Computed values

DD-PBE0 on r2SCAN geometries predicts that an extra La atom in organosilicate glass (SiCOH), CH2 bridge fraction 25% (charge state q = +3, electron chemical potential at midgap, average over the cells' most stable sites) (remark: not checked against measurements; the glass is a bond-switching model) has a solution energy relative to an isolated La atom of -2.92 eV.
TASK on r2SCAN geometries gives the (0001) intrinsic stacking fault with ...ABABCBCB... stacking in hexagonal beryllium oxide (P63mc) (ε⊥ = +3% (tension positive), energies as enthalpies at the resulting constant normal stress, period 47 Å) (remark: not checked against measurements) a calculated Eg without the fault of 9.532 eV.
PBEsol on r2SCAN geometries predicts that slip by 1/3[-12-10] on the (10-11) plane in hexagonal rhenium (P63/mmc) (remark: not checked against measurements) has an unstable stacking fault energy γ_usf with relaxation only normal to the slip plane of 1816 mJ/m².
r2SCAN on r2SCAN+rVV10 geometries predicts that an unsupported 6-cation-layer (100) slab cleaved from ferroelectric o-ZrO2 (Pca21) (c as the polar axis, uptake of 4 H2O per surface in a 26 Å² cell) (remark: the same calculation in r2SCAN+rVV10 missed its lab check) has a γ_surf (mean of both faces, relative to the crystal and free H2O at 0 K) of -0.95 J m⁻² and a mean H2O uptake energy per molecule, relative to the adsorbate-free film (negative if downhill) of -0.986 eV.
optB88-vdW//r2SCAN+rVV10 predicts that the reaction O-[C5H13O2Si]* + Hf(NMe2)4 → O-Hf(NMe2)3* + [C5H13O2Si]NMe2* (Hf(NMe2)4 = tetrakis(dimethylamido)hafnium) at a full inhibitor layer of trimethoxy(propyl)silane (bound by Si(nPr)(OMe)3 + H* → SiC5H13O2* + CH4O; 2.0 per nm²), less one molecule per cell, on amorphous TiO2 with 4.1 OH per nm² (1.46 nm² cell) (remark: not checked against measurements; an unconfirmed saddle; one patch of a glass that a learned potential made) has an apparent barrier (transition state vs. separated reactants) of 0.18 eV and a ΔE‡ (from the adsorbed state) of 1.45 eV.
ωB97M-V/SMD//B3LYP-D4 predicts that the aqueous-phase oxidation of Ge(SiH3)(OH)2-SiH3 (a model cluster for SiGe) with H2O2 at the Ge-Si bond (microsolvated by 2 additional H2O, c(etchant) = 1 mol/L, oxidation in multiple steps) (remark: this method missed its lab check) has a relative electronic energy of the pre-reactive complex (separated reactants set to zero) of -42.5 kJ mol⁻¹, an electronic energy change from the isolated reactants to the first TS (silicon–oxygen bond formation and 2 hydrogen transfers) of 27.4 kJ mol⁻¹, an electronic energy of the first intermediate relative to the separated reactants (with the bond whole) of 26.5 kJ/mol, an electronic energy ΔE of the second TS (transfer of H) measured from the separated reactants of 27.1 kJ mol⁻¹, an electronic energy of the second intermediate relative to the separated reactants (with the bond whole) of 18.7 kJ/mol and an electronic energy of the third transition state relative to the separated reactants (Ge-O forms, Ge-Si breaks, O-O breaks and 3 H transfers) of 34.4 kJ/mol.
DFT (r2SCAN) gives an O atom (bonded to 3 Ga; 3.82 Å from the defect) at an O vacancy (charge 0; the missing O was bonded to 2 In and 1 Zn; nearest metals In at 1.8 Å, In at 1.8 Å, Zn at 2.9 Å, Zn at 3.4 Å and Ga at 3.6 Å) in amorphous-phase InGaZnO4 (remark: not checked against measurements; a learned potential made the glass; with the core hole its sign may differ) an initial-state chemical shift of the O 1s binding energy from its mean in the defect-free film of 0.86 eV and a ΔEB(O 1s, initial state) with respect to the same site in the defect-free cell of 0.14 eV.
transition-state theory on r2SCAN+rVV10 predicts that the reaction [C5H7O2]* + Ru(tmm)(CO)3 → [C5H7O2]Ru(tmm)(CO)2* + CO (Ru(tmm)(CO)3 = tricarbonyl(trimethylenemethane)ruthenium) at a full inhibitor layer of acetylacetone (enol) (bound by Hacac + OH* → C5H7O2* + H2O; 3.6 per nm²), less one molecule per cell, on amorphous Al2O3 with 7.2 OH/nm² (1.11 nm² supercell, gas pressure 10 Pa) (remark: not checked against measurements; an unconfirmed saddle; one patch of a glass that a learned potential made; the slab has a lower form; with estimated vibrations) has an Arrhenius Ea of the reaction from the adsorbed state at 250 °C of 1.86 eV, a log10 of the frequency factor for reaction of the adsorbed molecule in s⁻¹ at 250 °C of 12.0, a log10 of the first-order rate constant for reaction of the adsorbed species, in s⁻¹, at 250 °C of -6.0, a log10 of the reverse rate constant in s⁻¹ at 250 °C of 5.7 and a log10 of the reactive uptake coefficient at 250 °C of -20.2.
harmonic transition-state theory on RPBE//rev-vdW-DF2 predicts that the surface reaction COOH_ads → CO2_ads + H_ads on single-crystal Ir(211) has a log10 k_fwd (s⁻¹) at 200 °C of 3.7, a log10 k_fwd (s⁻¹) at 300 °C of 5.4, a log10 k_fwd (s⁻¹) at 400 °C of 6.6 and a base-10 logarithm of the per-site reverse rate constant in s⁻¹ at 300 °C and unit coverages of 3.6.
transition-state theory on r2SCAN+rVV10 gives the etch step (*Ge)3GeF + HF(g) + HF(g) → (*Ge)2GeF2 + *GeH + HF(g) (HF breaking the Ge-Ge back bond, with a second HF as the proton's relay) on hydrogen-terminated germanium (111) with one Ge-H bond per top-layer atom (simulation cell of 1.25 nm²) (remark: this method missed its lab check on barriers) a log10 of the rate constant in s⁻¹ for reaction from the adsorbed state at 25 °C of -21.6, a log10 of the rate constant in s⁻¹ for reaction from the adsorbed state at 250 °C of -7.1 and a log10 of the rate constant in s⁻¹ for reaction from the adsorbed state at 600 °C of 0.6.
r2SCAN + dilute-defect thermodynamics with r2SCAN vibrations gives a calcium-on-silicon antisite in orthorhombic calcium monosilicide (Cmcm) (remark: not checked against measurements; uses lower magnetic states in which it wasn't relaxed) a lg cd at thermal equilibrium, 400 °C, stoichiometric material, cd per lattice site of -24.2, a lg cd at thermal equilibrium, 400 °C, +0.2 at.% Ca off stoichiometry, cd per lattice site of -9.0 and a lg cd at thermal equilibrium, 400 °C, +0.2 at.% Si off stoichiometry, cd per lattice site of -37.1.
ωB97M-V/SMD//B3LYP-D4 gives the fifth transition state in the aqueous cleavage of the Ge-Sn bond of GeF3-SnH3 (a cluster model of GeSn) by HF (3 further explicit waters, etchant at 1 mol/L, associative path; at this point: H transfer) an IAO net charge q(Ge) of the central atom of 1.94 e and an IAO charge on the leaving Sn of 0.15 e.
DFT (r2SCAN) predicts that an O atom (bonded to 1 In and 2 Ga at 1.82 to 2.24 Å) in a-InGaZnO (In:Ga:Zn = 1:2:1) (pristine structure from quench run 4) (remark: such values missed their lab check; a learned potential made the glass) has a ¹⁷O quadrupolar coupling constant C_Q of 5.61 MHz and an asymmetry parameter of the nuclear quadrupole interaction of 0.55.
RPBE//rev-vdW-DF2 predicts that cyclo[CCH2CHCHCHCH2CH2CH] adsorbate on the Si-terminated IrSi(011) facet (axes b < a < c) (remark: the same calculation in rev-vdW-DF2 missed its lab check) has a reaction energy of formation from gaseous CH4 and gaseous H2 of 10.08 eV.
DFT (r2SCAN) gives an O vacancy with added 2 F near the interface of amorphous HfO2 on amorphous InGaZn4O7 (1.8 Å into the amorphous InGaZn4O7 from interface 1) (remark: one site in one model; a lower structure may be missing; not checked against measurements) an Eb (positive = bound) vs. 2 isolated interstitial F atoms 6.1 Å into a-InGaZn4O7, EF at the VBM of a-InGaZn4O7 of 0.95 eV, a dissociation energy into 2 separate interstitial F atoms 6.1 Å into amorphous InGaZn4O7 (positive if bound), Fermi level at midgap in amorphous InGaZn4O7 of 0.95 eV and an EB (bound if positive) relative to 2 separate interstitial F atoms at 6.1 Å in a-InGaZn4O7, for EF = E_CBM(a-InGaZn4O7) of 0.95 eV.
optB88-vdW//rev-vdW-DF2 gives the reaction MoOI4* → MoI4* + O* on Mo(321) (remark: the same calculation in rev-vdW-DF2 missed its lab check; only an estimate, as no saddle converged; further bonds break past the saddle) an activation energy from the adsorbed reactant of 0.13 eV and an apparent activation barrier, referenced to the gas-phase reactant of -8.09 eV.
r2SCAN + Landauer transport predicts that the hcp Ru (10-11)[1-210] symmetrical tilt grain boundary containing Cl (dopant on Ru site, 2.53 dopant atoms/nm²) (remark: this method missed its lab check on pure metals' clean boundaries; may not be converged) has an added area-specific resistance vs. the undoped boundary of 0.279 fΩ m², an areal resistance of 0.563 fΩ m², an electron reflection coefficient R (mean) of 47.8 % and a Landauer conductance divided by cross-sectional area of 0.8484 ×10¹⁵ S/m².
DFT (r2SCAN) gives an O atom (bonded to 2 Ga and 1 Zn; 3.05 Å from the defect) at an O vacancy (charge +2; the missing O was bonded to 1 Ga and 3 Zn; nearest metals Zn at 2.0 Å, Zn at 2.3 Å, Zn at 2.5 Å, Ga at 3.2 Å and Ga at 3.2 Å) in a-Ga-Zn-O (cation ratio Ga:Zn = 1:1) (remark: such values missed their lab check; a learned potential made the glass; includes a lasting rearrangement of the glass) a ¹⁷O quadrupolar coupling constant C_Q of 5.15 MHz and an asymmetry parameter of the nuclear quadrupole interaction of 0.46.
RPBE predicts that O at the Ir(111)/TiN(111) coincidence interface with Ti-terminated TiN (areal solute density 1/1.02 nm⁻², commensurate 16:13 surface cells, θ = 13.9°, ε(TiN) = 0.8%, 0.8%) (remark: the same calculation in r2SCAN missed its lab check; an idealized interface, with no sites tried inside the TiN; the conductor would break within itself first) has a Rice-Wang embrittlement energy per solute atom, signed negative for embrittlers and positive for cohesion enhancers, solute ending up on the Ir fracture surface of -0.80 eV.
DD-RSH-CAM predicts that an arsenic-for-nitrogen substitution in wurtzite aluminum nitride (remark: an unsure finite-size correction) has a (6+/3+) defect level above the top of the valence band of 0.87 eV and a (6+/3+) defect level below the bottom of the conduction band of 5.52 eV.
a collision-limit estimate on r2SCAN-D4//PBE0-D3(BJ) gives the gas-phase reaction Rh(MeCp)(C2H4)2 → Rh(MeCp)(C2H4) + C2H4 (remark: not checked against measurements) an upper-limit estimate of log10(k∞ / s⁻¹) at T = 200 °C of -0.9, an upper-limit estimate of log10(k∞ / s⁻¹) at T = 300 °C of 2.5 and an upper-limit estimate of log10(k∞ / s⁻¹) at T = 400 °C of 4.8.
ωB97M-V//PBE0-D3(BJ) predicts that the gas-phase reaction RhCl(CO)2 + NH3 → Rh(NH2)(CO)2 + HCl (remark: not checked against measurements) has a ΔH_298K for the reaction of 89.6 kJ mol⁻¹, a Gibbs energy change on reaction at 298 K and 1 bar of 91 kJ mol⁻¹, a Gibbs energy change on reaction at 500 K and 1 bar of 92 kJ mol⁻¹ and a Gibbs energy change on reaction at 700 K and 1 bar of 92 kJ mol⁻¹.
CCSD(T)//ωB97X-D3(BJ) predicts that the gas-phase dissociative ionization e⁻ + Nb(NtBu)H3 → NbH3⁺ + NtBu + 2 e⁻ (remark: not checked against measurements; some of this molecule's thresholds have a large triples correction) has a 0 K thermochemical limit for the reaction of 14.33 eV.
one-shot HSE06 on r2SCAN+rVV10 orbitals and geometries gives an unsupported 2-cation-layer (111) slab cleaved from ferroelectric o-HfO2 (Pca21) (polar direction c, O → 2 F exchanges at a density of 4 per 45 Å² per surface, face signs follow the as-cut polarization) (remark: not checked against measurements) a bulk energy of the parent phase with respect to monoclinic P21/c bulk of 71.9 meV per cation.
RPBE//r2SCAN+rVV10 predicts that the reaction La(CO)* + CO(g) → La(CO)2* at a top La atom (originally bonded to 8 Cl) on LaCl3 surface with (10-10) orientation (surface area of 1.96 nm² per cell) (remark: not checked against measurements; a state may be metastable) has a ligand-uptake reaction energy of 0.26 eV.
transition-state theory on HSE06-D3(BJ)//r2SCAN+rVV10 (no better than guessing on published processes) predicts that the initial uptake of BCl3 with no inhibitor on clean silicon (100) with p(2×2) buckled dimers versus amorphous SiO2 with OH groups at a density of 4.1 nm⁻² (precursor pressure of 10 Pa) (remark: r2SCAN+rVV10 missed its lab check on sticking probabilities; first steps on ideal surfaces, not a film's selectivity; one patch of a glass that a learned potential made; the slab has a lower form; this approach missed its lab check on selectivity; uptake on bare Si may be too high) has a log10 of the ratio of the uptake rate on bare Si to that on SiO2 at 400 °C of 0.8 and a log10 of the ratio of the uptake rate on bare Si to that on SiO2 at 500 °C of 0.2.
LC-ωPBE-D3(BJ)/SMD//B3LYP-D4 predicts that the cleavage of the Si–O bond by H2O2 (O–O bond retained) in water for the Si(OSiH3)(OH)2-OSiH3 cluster model of SiO2 (1 M etchant, 3 more waters treated explicitly, associative channel) (remark: this method missed its lab check) has an effective activation Gibbs energy at 25 °C (maximum rise above the lowest preceding minimum, reactants included) of 87.7 kJ mol⁻¹ and a log10 of the Eyring rate constant per bond (s⁻¹) at 25 °C and 1 M etchant of -2.6.
DFT (PBEsol) gives a random distribution of Al on the Nb sublattice of tetragonal niobium trialuminide (I4/mmm) (D0₂₂ structure, 3.1 defects per 100 lattice sites, i.e. 12% of the Nb sublattice) a typical Nb–Nb nearest-neighbor distance of 3.81 Å, a typical nearest-neighbor distance from Nb to Al of 2.71 Å and a typical Al–Al nearest-neighbor distance of 2.71 Å.
DFT-LDA gives a perovskite (SrTiO3)_4 cell with La occupying 1 and Li occupying 1 of the Sr positions (most favorable arrangement found, cell and ions relaxed, space group Cm (No. 8), referred to pseudo-cubic axes a ≤ b ≤ c) (remark: the same calculation in PBEsol on the r2SCAN+rVV10 structure missed its lab check) an optical dielectric constant ε_opt (E ∥ a) of 6.03, an optical dielectric constant along the b axis of 5.90 and an optical permittivity ε∞ along c of 5.85.
harmonic transition-state theory on rev-vdW-DF2 predicts that *NH3 + *O → *NH2 + *OH on the mixed Co/Si-terminated CoSi2(110) surface (remark: this method missed its lab check on barriers; the saddle has no imaginary mode on a rigid slab) has a log10 of the forward reaction rate per site in s⁻¹ at unit coverages and 200 °C of 4.4, a log10 of the forward reaction rate per site in s⁻¹ at unit coverages and 300 °C of 5.8, a log10 of the forward reaction rate per site in s⁻¹ at unit coverages and 400 °C of 6.8 and a base-10 logarithm of the per-site reverse rate constant in s⁻¹ at 300 °C and unit coverages of 8.5.
harmonic transition-state theory on r2SCAN+rVV10//rev-vdW-DF2 predicts that CHOH* → HCO* + H* on N/Ti-terminated TiN(100) (remark: the same calculation in rev-vdW-DF2 missed its lab check on barriers) has a log10 k_fwd (s⁻¹) at 200 °C of 8.6, a log10 k_fwd (s⁻¹) at 300 °C of 9.3, a log10 k_fwd (s⁻¹) at 400 °C of 9.8 and a base-10 logarithm of the per-site reverse rate constant in s⁻¹ at 300 °C and unit coverages of 6.5.
r2SCAN + transition-state theory with a kT/h prefactor gives an unsaturated Si bond (backing atoms Ge, Ge, O) in the vicinity of the boundary between HfO2/SiO2 and Si0.75Ge0.25(001) constrained to the Si in-plane lattice parameter (0.4 Å into the Si0.75Ge0.25 from interface 4, the lower (001) face of Si0.75Ge0.25 against SiO2, total charge 0, reaction: Si-H → H in one of that atom's back bonds) (remark: one path at one site in one model; the same calculation in HSE06 missed its lab check) a log10 kf (kf in s⁻¹, ZPE-corrected) at 125 °C of -10.3 and a log10 kf (kf in s⁻¹, ZPE-corrected) at 400 °C of -0.6.